Simulation summary

Crystal; Symmetry; Case; Method; Electron affinity [eV]
InCu3O2; R-3m, No. 166; (0001) surface, 6.5 Å thick; LDA; 4.09